Computed values

YScAl2N4 [Pmmm, #47]
functional: PBEsol
remark: doubtful
mean electronic relative permittivity: 10.27
long-wavelength refractive index (mean over directions): 3.204

Na5Ag3Se4 [P-43m]
functional: PBEsol
longitudinal speed of sound in a polycrystal: 3.821 km/s
transverse speed of sound in a polycrystal: 2.001 km/s
elastic Debye temperature: 234.2 K

Na3AgO [R-3m, #166], Cd substituting for Ag (Cd_Ag), sublattice concentration 1/7
functional: PET-OMat-S+D3(BJ) (machine-learned potential)
substitution energy: 0.02 eV

Sn4Se5S3 [Cm, #8], ultrathin sheet, 3L
functional: r²SCAN+D3(BJ)
remark: doubtful
mean electron mass: 0.35 m_e

RuGeO4 [Cmmm, #65], (0 1 0) facet, 12.7 Å thick film
functional: PBEsol
mean distance to the nearest neighbour: 1.885 Å
distance between the film's outermost nuclei: 12.06 Å
shortest distance between two atoms: 1.829 Å

Ga3AsSb2 [Cmc2_1, #36]
functional: PBEsol
lattice constant a: 4.209 Å
lattice constant b: 21.79 Å
lattice constant c: 6.924 Å
density: 5.519 g/cm³
mean distance to the nearest neighbour: 2.519 Å
shortest distance between two atoms: 2.449 Å

Ni2GeSi, thin (100)-oriented layer, ca. 9 Å thick, outermost germanium exchanged for palladium
functional: LDA
calculated band gap: 0.00 eV

GaAlN2 [P3m1]
functional: LDA
energy of formation: -1.27 eV/atom

HfZrN2 [P-6m2, #187], (11-20) facet, 7.9 Å thick film
functional: PET-MAD-S 1.6 (machine-learned potential)
surface energy: 2.68 J/m2

SnGe5Si2 [P3m1, #156], As substituting for Si (As_Si) (site 2 of 2), sublattice concentration 1/8
functional: optB86b-vdW
density of states within about 0.4 eV of the Fermi level: 0.146 states/eV per atom

ZrSnS3Se [P3m1, #156], neutral S antisite on the Sn site (S_Sn), 24 atoms per supercell, pure elements as reference
functional: r²SCAN+D3(BJ)
defect formation energy: 3.20 eV

Hf3S5Se [P3m1, #156], Ta substituting for Hf (Ta_Hf) (site 3 of 3), sublattice concentration 1/12
functional: r²SCAN+D3(BJ)
lattice constant a: 3.617 Å
lattice constant c: 17.78 Å
mean distance from the doped site to its 6 nearest neighbours: 2.544 Å
change in volume per atom: -1.207 %